Simulation summary

HfTaS₂Te₂ (P3m1), substitutional Br on the Te site (Br(Te)) (next to 3 Ta), 25% Br; LDA; density of states N(E) averaged over approximately E_F ± 0.4 eV 0.478 states/eV per atom
(101) CuInSn surface (P4₂/mmc), 14.6 Å film; r2SCAN; work function φ 4.29 eV
(100) VHfTaO₆ surface (P4₂nm), 7.1 Å film; HSE06; ionization potential 6.70 eV
(110) AuAlS₂ surface (P2/c), 12.6 Å film; PBEsol; ionization potential 5.92 eV
IrPtGe₂Si₂ (C2/m); mBEEF; V/N 16.2 A^3/atom
KRbCa₂As₂ (P4mm); PBEsol; threshold energy for strong absorption (10 per micrometer) 2.129 eV; reflectance at 589 nm 30.02 %; index of refraction at 589 nm 3.361; k at 589 nm 0.441; index of refraction at 193 nm 1.096; k at 193 nm 1.057
Mo3Te4 (R-3), Hf substituting for Mo, 1 in 12; PBEsol; substitution energy -0.46 eV
(100) SrMnGe surface (P4/nmm), 9.9 Å film; r2SCAN; density of states N(E) averaged over approximately E_F ± 0.2 eV 0.555 states/eV per atom; spin polarisation in the vicinity of the Fermi level -7.06 %; largest on-site spin moment 3.134 μ_B
Ba₃Ti₂SnO₉ (P-3m1), neutral Ba vacancy (V(Ba)) (site 2 of 2), 30-atom cell; PBEsol+U; computed largest gap near E_F 2.080 eV; computed HOMO-LUMO gap 0.000 eV
HfSnPt2Se8 (C2/m), neutral Se vacancy (site 1 of 4), 24-atom cell; HSE06; density of states N(E) averaged over approximately E_F ± 0.4 eV 0.153 states/eV per atom
MoO2, (111) film, about 8 Å thick, with Se for the outermost O; HSE06 (remark: doubtful: the run may have ended in a false, metastable or unconverged electronic or spin state); ionization potential 5.61 eV
Mg₂Zn₂S₃Se (Pm), neutral S vacancy (V(S)) (site 3 of 3), 32-atom cell, from the pure elements; HSE06 (remark: doubtful: it includes the strain energy of another functional's geometry); formation energy E_f 4.08 eV